Formula & Symmetry & System & Functional & Remark & Result \\
\hline
La2Fe2GeSi & P4mm & neutral Ge vacancy, 24-atom cell & vdW-DF-C09 & - & electronic DOS in a window of about ±0.4 eV centered on the Fermi energy 1.063 states/eV per atom \\
Cs1 Cu1 Np1 S3 & Cmcm, No. 63 & - & DFT-r2SCAN & - & electronic DOS in a window of about ±0.4 eV centered on the Fermi energy 0.055 states/eV per atom; spin polarization near E$_{F}$ 99.66 %; largest single-site spin moment (m$_{max}$) 3.169 μB \\
D024 TiPd3 & P63/mmc & W substituting for Pd (site 2 of 2), 1 in 36 & SG4 & doubtful: the average over energy may be far from the value at the Fermi level itself, and can even change the other way & electronic DOS in a window of about ±0.4 eV centered on the Fermi energy 0.450 states/eV per atom \\
La8Bi2AsP3Te2 & C2/m & - & DFT-HSE06 & - & electronic DOS in a window of about ±0.4 eV centered on the Fermi energy 0.281 states/eV per atom; G$_{Hill}$ 38.63 GPa; Hill Young's modulus E$_{H}$ 96.81 GPa; La$_{4}$BiAs$_{2}$Te–La$_{4}$BiP$_{2}$Te mixing energy (P2/m endmembers as reference) 0.668 meV/atom; Poisson's ratio ν$_{H}$ in the Hill approximation 0.253; speed of sound (longitudinal, polycrystalline) 4.249 km/s \\
Al & P31m, No. 157 & neutral monovacancy (VAl) (site 3 of 4), 54-atom cell & DFT-HSE06 & - & electronic DOS in a window of about ±0.4 eV centered on the Fermi energy 0.398 states/eV per atom \\
WH & P-3m1 & Mo substituting for W, 1 in 18 & DFT-r2SCAN & - & electronic DOS in a window of about ±0.4 eV centered on the Fermi energy 0.355 states/eV per atom \\
Al9 Ni2 Sr1 & P6/mmm, No. 191 & neutral Al vacancy (VAl) (10-fold site), 24-atom cell & rSCAN & - & electronic DOS in a window of about ±0.4 eV centered on the Fermi energy 0.256 states/eV per atom \\
Ca2 Ga4 Si1 Zn3 & C222, No. 21 & Sn atom occupying a Ga lattice site (SnGa) (site 3 of 3), 1 in 12 & DFT-r2SCAN & - & electronic DOS in a window of about ±0.4 eV centered on the Fermi energy 0.247 states/eV per atom \\